DFT results

| Crystal | Case | Theory | Bond length from Sn to F [Å] | Bond length from Sn to hydroxide [Å] |
|---|---|---|---|---|
| monoanion [SnF2(OH)]⁻ in water solution | trigonal pyramidal, singlet | B3LYP-D4/C-PCM with no outer waters | 2.089 | 2.105 |